{"compound": "hexagonal MoNbS4", "space_group": "P-6m2", "method": "PBE+D3(BJ)", "density of states N(E) averaged over approximately EF ± 0.2 eV [states/eV per atom]": 0.430}
{"compound": "monoclinic ordered Sn0.25Si0.25Ge0.5", "space_group": "Pm", "method": "PW91", "density of states N(E) averaged over approximately EF ± 0.4 eV [states/eV per atom]": 0.061}